First-principles data

crystal; case; functional; distance from the Cr atom to its nearest neighbour, Be (charge -4) [Å]
wurtzite BeO; interstitial Cr atom (Cr_i); r2SCAN meta-GGA; 2.02